transition-state theory on optB88-vdW//r2SCAN+rVV10 predicts that RuO4 adsorbed on amorphous SiO2 with 4.1 OH per nm² (1.45 nm² cell, gas at 10 Pa) (remark: not checked against measurements; one patch of a glass that a learned potential made; the slab has a lower form) has a log10 of the equilibrium fractional coverage by the intact molecule, ignoring reactions (250 °C) of -5.3.